Calculations on Ta2ScLuO8 (P2, No. 3) with MACE-MPA-0+D3(BJ) (machine-learned potential) yield a VRH shear modulus G of 62.32 GPa, a Hill-averaged Young's modulus of 164.7 GPa, a maximum zone-centre vibrational frequency of the computational cell of 810.0 cm^-1, a ScTaO4–LuTaO4 mixing energy (P2/c endmembers as reference) of 5.223 meV per atom, a ν (Hill average) of 0.322 and a polycrystalline longitudinal sound velocity of 5.401 km s⁻¹. With MACE-MPA-0 (machine-learned potential), we obtain for Ni2AuCu (P4mm) a VRH shear modulus G of 53.69 GPa, a Hill-averaged Young's modulus of 144.8 GPa, a C11 of 230.8 GPa, a C12 of 106.6 GPa, a C13 of 144.2 GPa and a C33 of 180.8 GPa. Calculations on Au2Pd7 (C2/m, No. 12) with EAM (force field) yield a VRH shear modulus G of 41.57 GPa, a Hill-averaged Young's modulus of 115.9 GPa, a maximum zone-centre vibrational frequency of the computational cell of 181.1 cm^-1, a ν (Hill average) of 0.395, a polycrystalline longitudinal sound velocity of 4.157 km s⁻¹ and a transverse wave speed c_T in a polycrystalline solid of 1.735 km s⁻¹. Calculations on Sr4Te3Se5 (P1, No. 1) with DFT (PBEsol) yield a VRH shear modulus G of 14.21 GPa, a Hill-averaged Young's modulus of 37.75 GPa, a maximum zone-centre vibrational frequency of the computational cell of 204.8 cm^-1, a SrSe2–SrTe2 mixing energy (C2/c endmembers as reference) of 17.09 meV per atom, a ν (Hill average) of 0.328 and a polycrystalline longitudinal sound velocity of 3.304 km s⁻¹. Calculations on Na3Ba3PBi2 (P-62m, No. 189) with MACE-MPA-0 (machine-learned potential) yield a VRH shear modulus G of 16.41 GPa, a Hill-averaged Young's modulus of 41.59 GPa, a C11 of 47.49 GPa, a C12 of 20.62 GPa, a C13 of 19.67 GPa and a C33 of 53.74 GPa. With rVV10, we obtain for Pd2SeS3 (Pc, No. 7) a VRH shear modulus G of 20.88 GPa, a Hill-averaged Young's modulus of 54.02 GPa and a ν (Hill average) of 0.294. With MACE-MPA-0 (machine-learned potential), we obtain for CrMo3Nb4 (P4/mmm, No. 123) a VRH shear modulus G of 62.08 GPa, a Hill-averaged Young's modulus of 171.8 GPa, a C11 of 441.7 GPa, a C12 of 143.7 GPa, a C13 of 145.4 GPa and a C33 of 460.6 GPa. Calculations on Ir5Co3Rh (Imm2, No. 44) with MACE-MPA-0 (machine-learned potential) yield a VRH shear modulus G of 169.5 GPa, a Hill-averaged Young's modulus of 427.8 GPa, a maximum zone-centre vibrational frequency of the computational cell of 211.3 cm^-1, a RhCo8–RhIr8 mixing energy (I4/mmm endmembers as reference) of 30.70 meV per atom, a ν (Hill average) of 0.262 and a polycrystalline longitudinal sound velocity of 5.553 km s⁻¹. Calculations on Cu3Pd3Cr (P6_3/m, No. 176) with PET-OMat-S (machine-learned potential) (remark: not the ground state) yield a VRH shear modulus G of 37.20 GPa, a Hill-averaged Young's modulus of 102.6 GPa, a C11 of 198.5 GPa, a C12 of 134.0 GPa, a C13 of 91.11 GPa and a C33 of 241.8 GPa. With DFT (r2SCAN), we obtain for TiRb2BrCl5 (I4mm, No. 107) a VRH shear modulus G of 7.99 GPa, a Hill-averaged Young's modulus of 20.33 GPa, a Rb2TiBr6–Rb2TiCl6 mixing energy (Fm-3m endmembers as reference) of 2.568 meV per atom, a ν (Hill average) of 0.272, a polycrystalline longitudinal sound velocity of 2.882 km s⁻¹ and a transverse wave speed c_T in a polycrystalline solid of 1.612 km s⁻¹. Calculations on Hg5CdS2Se4 (P1, No. 1) with PET-OMAD-S (machine-learned potential) yield a VRH shear modulus G of 13.91 GPa, a Hill-averaged Young's modulus of 38.34 GPa, a maximum zone-centre vibrational frequency of the computational cell of 261.2 cm^-1, a Cd3SSe2–Hg3SSe2 mixing energy (Cc endmembers as reference) of 0.351 meV per atom, a ν (Hill average) of 0.378 and a polycrystalline longitudinal sound velocity of 3.068 km s⁻¹. Calculations on HfPb5BaO8 (Immm, No. 71) with SevenNet-0 (machine-learned potential) yield a VRH shear modulus G of 32.56 GPa, a Hill-averaged Young's modulus of 86.12 GPa, a maximum zone-centre vibrational frequency of the computational cell of 540.8 cm^-1, a ν (Hill average) of 0.322, a polycrystalline longitudinal sound velocity of 3.804 km s⁻¹ and a transverse wave speed c_T in a polycrystalline solid of 1.947 km s⁻¹. Calculations on InAl3Mo2Sc (Fmm2, No. 42) with MACE-MPA-0 (machine-learned potential) yield a VRH shear modulus G of 60.24 GPa, a Hill-averaged Young's modulus of 155.4 GPa, a maximum zone-centre vibrational frequency of the computational cell of 286.9 cm^-1, a ScMo2Al4–ScMo2In4 mixing energy (I4/mmm endmembers as reference) of 15.61 meV per atom, a ν (Hill average) of 0.290 and a polycrystalline longitudinal sound velocity of 5.912 km s⁻¹. With MACE-MPA-0 (machine-learned potential), we obtain for Li2GeZrSe4 (P2/m) a VRH shear modulus G of 24.71 GPa, a Hill-averaged Young's modulus of 61.86 GPa and a ν (Hill average) of 0.252. With PET-OMat-S (machine-learned potential), we obtain for Co3VZr2 (R-3m, No. 166) a VRH shear modulus G of 70.49 GPa, a Hill-averaged Young's modulus of 184.8 GPa, a C11 of 274.9 GPa, a C12 of 81.62 GPa, a C13 of 120.3 GPa and a C33 of 272.6 GPa. With PET-OMAD-S (machine-learned potential), we obtain for Ta4CS5 (C2/m, No. 12) a VRH shear modulus G of 59.19 GPa, a Hill-averaged Young's modulus of 148.0 GPa, a ν (Hill average) of 0.250, a polycrystalline longitudinal sound velocity of 4.441 km s⁻¹, a transverse wave speed c_T in a polycrystalline solid of 2.562 km s⁻¹ and a Debye temperature Θ_D from the average sound velocity of 332.6 K. With SevenNet-0 (machine-learned potential), we obtain for In6P4SbAs (C222, No. 21) a VRH shear modulus G of 19.95 GPa, a Hill-averaged Young's modulus of 52.51 GPa, a maximum zone-centre vibrational frequency of the computational cell of 303.7 cm^-1, an In3P2As–In3P2Sb mixing energy (I-4m2 endmembers as reference) of 4.483 meV per atom, a ν (Hill average) of 0.316 and an empirically predicted hardness H_V of 3.012 GPa. With PET-OMat-S (machine-learned potential), we obtain for AuBa2N2 (C2/c, No. 15) a VRH shear modulus G of 14.91 GPa, a Hill-averaged Young's modulus of 38.97 GPa, a ν (Hill average) of 0.306, a polycrystalline longitudinal sound velocity of 2.889 km s⁻¹, a transverse wave speed c_T in a polycrystalline solid of 1.526 km s⁻¹ and a Debye temperature Θ_D from the average sound velocity of 171.6 K. With PET-OMAD-S+D3(BJ) (machine-learned potential), we obtain for GaIn4N5 (Imm2, No. 44) a VRH shear modulus G of 55.99 GPa, a Hill-averaged Young's modulus of 148.8 GPa, a ν (Hill average) of 0.329, an empirically predicted hardness H_V of 8.455 GPa, a polycrystalline longitudinal sound velocity of 5.628 km s⁻¹ and a transverse wave speed c_T in a polycrystalline solid of 2.842 km s⁻¹. With PET-MAD-S 1.6 (machine-learned potential), we obtain for CaMg2CdTe4 (I4/mmm) a VRH shear modulus G of 27.56 GPa, a Hill-averaged Young's modulus of 68.79 GPa, a C11 of 86.50 GPa, a C12 of 21.30 GPa, a C13 of 25.91 GPa and a C33 of 90.61 GPa. With DFT (r2SCAN), we obtain for K2FeRuS6 (R3m) a VRH shear modulus G of 16.74 GPa, a Hill-averaged Young's modulus of 43.49 GPa, a KRuS3–KFeS3 mixing energy (R-3m endmembers as reference) of 0.812 meV per atom, a ν (Hill average) of 0.299, a polycrystalline longitudinal sound velocity of 4.267 km s⁻¹ and a transverse wave speed c_T in a polycrystalline solid of 2.284 km s⁻¹. Calculations on Al4GaIr (I4_1/amd, No. 141) with PET-OMAD-S (machine-learned potential) yield a VRH shear modulus G of 45.10 GPa, a Hill-averaged Young's modulus of 116.2 GPa, a C11 of 130.5 GPa, a C12 of 69.05 GPa, a C13 of 70.08 GPa and a C33 of 146.0 GPa. Calculations on Ru3Pd5Cr (Imm2, No. 44) with MACE-MPA-0 (machine-learned potential) yield a VRH shear modulus G of 81.33 GPa, a Hill-averaged Young's modulus of 211.9 GPa, a maximum zone-centre vibrational frequency of the computational cell of 169.4 cm^-1, a CrRu8–CrPd8 mixing energy (I4/mmm endmembers as reference) of 136.3 meV per atom, a ν (Hill average) of 0.302 and a polycrystalline longitudinal sound velocity of 5.046 km s⁻¹. Calculations on stannite SnZnCu2S4 with vdW-DF-cx yield a VRH shear modulus G of 28.43 GPa, a Hill-averaged Young's modulus of 75.89 GPa, a C11 of 98.21 GPa, a C12 of 65.30 GPa, a C13 of 64.97 GPa and a C33 of 101.7 GPa.